DFT results

[PBEsol on HSE06 geometries] GaN, manganese–aluminum defect pair (Mn_Ga–Al_Ga), charge -1, spin 5/2, about C1 symmetry, nucleus: Ga with 4 N at 1.90 to 1.96 Å, 3.18 Å from the atom with the most spin (remark: the isotropic part lacks core polarization): Fermi contact term for ⁶⁹Ga = 12.0 MHz, anisotropic part (A∥ − a_iso)/2 of the ⁶⁹Ga hyperfine interaction = 0.57 MHz